First-principles data

According to HSE06 ΔSCF on r2SCAN geometries, Sb on Si's site next to Te on Si's site in diamond cubic Si [Fd-3m] (charge +1, atom: Sb with 3 Si at 2.55 Å and 1 Te at 3.27 Å, part of the defect) (remark: such values missed their lab check, which had only other elements; one k-point can split like atoms by about 0.3 eV) has a Sb 3d core-level shift with respect to Sb_Si in the +1 charge state of -0.93 eV.
At the HSE06 ΔSCF on r2SCAN geometries level, the Zn–Sb complex (Zn_Sn–Sb_Sn) in cassiterite (SnO2) (charge -1, atom: Sb with 6 O at 1.94 to 2.04 Å, part of the defect) (remark: such values missed their lab check, which had only other elements) shows a Sb 3d core-level shift with respect to Sb_Sn in the +1 charge state of -0.99 eV.